formula, system, method, remark, log10 of the barrier-crossing rate in s⁻¹ per vacant site from the gas phase at 100 °C and 1 Torr, log10 of the barrier-crossing rate in s⁻¹ per vacant site from the gas phase at 200 °C and 1 Torr, log10 of the barrier-crossing rate in s⁻¹ per vacant site from the gas phase at 300 °C and 1 Torr, log10 of the barrier-crossing rate in s⁻¹ per vacant site from the gas phase at 400 °C and 1 Torr, log10 of the rate constant (s⁻¹) for reaction from the adsorbed state at 100 °C, log10 of the rate constant (s⁻¹) for reaction from the adsorbed state at 200 °C
α-cristobalite SiO2(101) surface with 4.9 single silanol groups/nm², "reaction O-SiMeCl2* + NH3 → O-SiMeCl(NH2)* + HCl (co-reactant's ligand exchange; following O-H* + SiMeCl3 → O-SiMeCl2* + HCl; the grafted Si is bonded to one O of the surface), computational cell spanning 1.63 nm^2", transition-state theory on HSE06-D3(BJ)//r2SCAN+rVV10 with a CCSD(T) cluster correction, r2SCAN+rVV10 missed its lab check on barriers; the products lie above the transition state, -2.3, -1.7, -1.2, -0.9, -0.4, 1.9